β-Si3N4(0001) with 6.0 OH and 6.0 NH per nm², band of the bend of OH bonded to Si (4 modes per cell) at the reacting site before the step O-H* + Hf(NMe2)4 → O-Hf(NMe2)3* + HNMe2, 1.5 nm² cell | r²SCAN+rVV10 (remark: not checked against measurements) | infrared intensity (per cell, field normal to the surface): 97 km/mol
α-cristobalite SiO2(101) with a single-silanol density of 4.9 nm⁻², band of the O-H stretch of weakly hydrogen-bonded OH bonded to Si (the higher in wavenumber of 2 such; 4 modes per cell) at the reacting site after the step O-MoOCl3* + H2O → O-MoOCl2(OH)* + HCl (earlier: MoOCl4 binds at O-H and loses Cl as HCl), lateral cell size 1.6 nm² | rev-vdW-DF2 (remark: not checked against measurements; the product may have lower forms) | infrared intensity (per cell, field normal to the surface): 37 km/mol
H-covered Si(110) surface, band of the Si-H stretch of SiH bonded to Ge and two Si (one mode per cell) at the reacting site after the step H* + H* → H2(g) (at two bonded surface atoms (Ge-H and Ge-H)), lateral cell size 1.3 nm² | rev-vdW-DF2 (remark: not checked against measurements; the product may have lower forms) | infrared intensity (per cell, field normal to the surface): 10 km/mol
aminated m-HfO2(001) carrying 3.8 μ2-NH2 and 3.8 μ2-OH per nm², band of the twist of NH2 bonded to two Hf (mixed with the wag of NH2 bonded to two Hf; one mode per cell) at the reacting site after the step N-H* + HfCl4 → N-HfCl3* + HCl, lateral cell size 1.1 nm² | GGA-PBEsol (remark: not checked against measurements; the product may have lower forms) | infrared intensity (per cell, field normal to the surface): 2.2 km/mol
a-InGaZnO4 terminated by OH at an areal density of 6.9 nm⁻², band of the rock of CH3 bonded to C (mixed with the rock of CH2 bonded to C and O; the highest in wavenumber of 3 such; 3 modes per cell) at the reacting site after the step O-H* + Si(OEt)4 → O-Si(OEt)3* + EtOH, lateral cell size 1.2 nm² | GGA-PBEsol (remark: not checked against measurements; one small patch, and a learned potential made the glass; the product may have lower forms) | infrared intensity (per cell, field normal to the surface): 12 km/mol
clean (110) surface of molybdenum, band of the antisymmetric C-H stretch of CH3 bonded to In and Mo (one mode per cell) at the reacting site after the step InMe3 → InMe2* + Me*, lateral cell size 1.1 nm² | rev-vdW-DF2 (remark: not checked against measurements; the product may have lower forms) | infrared intensity (per cell, field normal to the surface): 0.2 km/mol